- tungsten silicide in I4/mmm, Cl interstitial migration, highest TS for 3D diffusion, Cl coordination: 4 Si + 1 W, off-lattice host Si: DFT (r2SCAN) (remark: rough, from a coarse k-mesh) V_rel 27.0 Å³
- cubic Y2O3 in Ia-3, Ca on Y's site next to interstitial H, in its lowest form at each charge: DD-r2SCAN (remark: not checked against measurements) relaxation volume of the defect with charge 0 4.0 Å³, lower bound over defect orientations of the formation energy change per unit tensile biaxial strain in the (001) plane, defect charge 0 -60 meV/%, biaxial strain coefficient of the defect formation energy ((001) plane, tensile positive), highest value over all orientations, charge state 0 -12 meV/%, minimum ∂E_form/∂ε over orientations, uniaxial tension along [110] with lateral relaxation, charge state 0 -39 meV/%, highest slope of formation energy vs. tensile strain among defect orientations, uniaxial stress along [110], charge 0 -1 meV/%
- Al2Ti in Cmmm, Va_Ti–C_i pair, a < b setting: DFT (r2SCAN) relaxation volume in a 216-site supercell 2.4 Å³, d_min(defect–Al) 2.01 Å, C defect to vacant-site-center distance 2.13 Å, Q_Bader(C), defect atom -2.75 e
- cubic Sc2O3 in Ia-3, N on O's site next to a vacancy of O, in its lowest form at each charge: DFT (r2SCAN) (remark: not checked against measurements) Ω_rel for q = -1 with EF at the valence-band maximum 3.3 Å³, V_rel (q = -1, EF = CBM) 2.0 Å³, lower bound over defect orientations of the formation energy change per unit tensile biaxial strain in the (001) plane, charge -1, Fermi level at VBM -53 meV/%, biaxial strain coefficient of the defect formation energy ((001) plane, tensile positive), highest value over all orientations, charge state -1, Fermi energy at the valence-band edge -29 meV/%, lowest slope of formation energy vs. tensile strain among defect orientations, uniaxial stress along [110], charge -1, Fermi level at the valence band maximum -28 meV/%, formation energy change per unit tensile strain under [110] uniaxial stress, highest value over orientations, q = -1, EF at the valence band maximum -8 meV/%
- wurtzite GaN in P63mc, Cd on Ga's site next to Sn on Ga's site, in its lowest form at each charge: HSEsol (remark: not checked against measurements) Ω_rel for q = +1 with EF at the valence-band maximum 14.7 Å³, V_rel (q = +1, EF = CBM) 20.6 Å³, strain derivative of the defect formation energy, dE_f/dε, for biaxial tension in the (001) plane, q = +1, EF at the VBM -381 meV/%, lowest slope of formation energy vs. tensile strain among defect orientations, uniaxial stress along [100], charge +1, Fermi level at the valence band maximum -132 meV/%, formation energy change per unit tensile strain under [100] uniaxial stress, highest value over orientations, q = +1, EF at the valence band maximum -125 meV/%
- HfZrO4 in Pc, Sc on Hf's site next to a vacancy of O, an ordered alloy, in its lowest form at each charge: DFT (r2SCAN) (remark: not checked against measurements) Ω_rel for q = +1 with EF at the valence-band maximum 0.6 Å³, V_rel (q = +1, EF = CBM) 2.7 Å³, strain derivative of the defect formation energy, dE_f/dε, for biaxial tension in the (001) plane, q = +1, EF at the VBM 37 meV/%, strain coefficient of the formation energy for uniaxial stress along [100], tension positive, charge state q = +1, EF = VBM 9 meV/%
- low quartz (silicon(IV) oxide), K_i–Al_Si pair, energetically preferred configuration in each charge state: DFT (r2SCAN) (remark: depends on the cell's size; not checked against measurements) Ω_rel for q = +1 with EF at the valence-band maximum 42.3 Å³, V_rel (q = +1, EF = CBM) 57.2 Å³
- moly disilicide in I4/mmm, boron trapped by the silicon vacancy, B coordinated by 5 Si and 5 Mo: DFT (r2SCAN) (remark: rough, from a coarse k-mesh) V_rel -5.1 Å³
- gallium monoarsenide, Cr_Ga center, energetically preferred configuration in each charge state: hybrid DFT (HSE06) Ω_rel for q = +1 with EF at the valence-band maximum 1.6 Å³, V_rel (q = +1, EF = CBM) 20.3 Å³, strain derivative of the defect formation energy, dE_f/dε, for biaxial tension in the (001) plane, q = +1, EF at the VBM -8 meV/%, strain coefficient of the formation energy for uniaxial stress along [110], tension positive, charge state q = +1, EF = VBM -4 meV/%
- ZrSiO4 in I41/amd, interstitial C, in the lowest form on its migration path: hybrid DFT (HSE06) (remark: a rival form or path lies close; not checked against measurements) Ω_rel for q = -2 with EF at the valence-band maximum 11.7 Å³, V_rel (q = -2, EF = CBM) 2.9 Å³
- β-trisilicon tetranitride, Si_N–Ge_Si pair, energetically preferred configuration in each charge state: hybrid DFT (HSE06) (remark: not checked against measurements) Ω_rel for q = -1 with EF at the valence-band maximum 12.4 Å³, V_rel (q = -1, EF = CBM) 10.2 Å³, strain derivative of the defect formation energy, dE_f/dε, for biaxial tension in the (001) plane, q = -1, EF at the VBM -260 meV/%, lowest slope of formation energy vs. tensile strain among defect orientations, uniaxial stress along [100], charge -1, Fermi level at the valence band maximum -228 meV/%, formation energy change per unit tensile strain under [100] uniaxial stress, highest value over orientations, q = -1, EF at the valence band maximum 115 meV/%
- theta-aluminum(III) oxide, N_O–Hf_Al pair, energetically preferred configuration in each charge state: DFT (r2SCAN) (remark: not checked against measurements) relaxation volume of the defect with charge 0 12.9 Å³, formation energy sensitivity to equibiaxial tensile strain in the (001) plane for the defect with charge 0, ∂E_form/∂ε -276 meV/%, ∂E_form/∂ε for [100] uniaxial loading with free lateral relaxation, tensile strain positive, charge 0 -80 meV/%
- pentatitanium trisilicide in P6_3/mcm, boron trapped by the titanium vacancy, lowest-energy Ti site, B with 1 Si and 8 Ti nearest neighbours, one Si shifted onto an Ti site: DFT (r2SCAN) (remark: rough, from a coarse k-mesh) V_rel -10.0 Å³
- magnesium monoxide, Li_Mg–B_Mg pair, energetically preferred configuration in each charge state: DFT (r2SCAN) (remark: not checked against measurements) Ω_rel for q = -1 with EF at the valence-band maximum 1.0 Å³, V_rel (q = -1, EF = CBM) -8.8 Å³
- indium monophosphide, Sn_In–Mg_In pair, energetically preferred configuration in each charge state: DD-r2SCAN relaxation volume of the defect with charge 0 -2.4 Å³, lower bound over defect orientations of the formation energy change per unit tensile biaxial strain in the (001) plane, defect charge 0 7 meV/%, biaxial strain coefficient of the defect formation energy ((001) plane, tensile positive), highest value over all orientations, charge state 0 11 meV/%, minimum ∂E_form/∂ε over orientations, uniaxial tension along [110] with lateral relaxation, charge state 0 3 meV/%, highest slope of formation energy vs. tensile strain among defect orientations, uniaxial stress along [110], charge 0 5 meV/%
- 4H-carborundum, O_C–Ga_Si pair, energetically preferred configuration in each charge state: DFT (r2SCAN) (remark: not checked against measurements) relaxation volume of the defect with charge 0 5.1 Å³, formation energy sensitivity to equibiaxial tensile strain in the (001) plane for the defect with charge 0, ∂E_form/∂ε -149 meV/%, minimum ∂E_form/∂ε over orientations, uniaxial tension along [100] with lateral relaxation, charge state 0 -103 meV/%, highest slope of formation energy vs. tensile strain among defect orientations, uniaxial stress along [100], charge 0 -23 meV/%